DFT results

Compound & Space group & Method & Result \\
\hline
ScAu3Al2 & P63/mmc & r2SCAN & ε$_1$ at 633 nm -6.2; ε$_2$ at 633 nm 21 \\
ZrTiCu4 & P4/mmm & r2SCAN & mean net atomic charge of Zr from Bader analysis 1.32 e; mean net atomic charge of Ti from Bader analysis 1.32 e; mean net atomic charge of Cu from Bader analysis -0.66 e \\
Np2OBr8 & Immm & r²SCAN+rVV10 & net spin moment 0.4 μB/atom \\
Hf$_3$PtAu$_2$Zn$_3$ & P$\bar{6}$2m & r2SCAN & modulus of rigidity 50.7 GPa; modulus of elasticity in tension 137 GPa; ν 0.35; D$_{calc}$ 13.8 g cm⁻³; inverse volume compressibility 152 GPa; universal anisotropy index A^U 1.7 \\